ωB97X-D3(BJ) run on gaseous OsS3⁺, doublet, cation of: osmium trisulfide finished: distance from the osmium centre to a ligand sulfur atom = 2.045 Å, sulfur–osmium–sulfur angle = 114 °